DFT results

Q: What does r2SCAN+D3(BJ) give for C12H10P2Te2 (space group P1)?
A: The electron effective mass is 2.35 electron masses.